Within r2SCAN-L, Pt2FeTi [I4/mmm] is found to have an atomic volume of 14.6 Å³/atom.

Within MACE-MPA-0 (machine-learned potential), MnRu4Pb3 [I4/mmm] is found to have a formation energy of 0.39 eV per atom.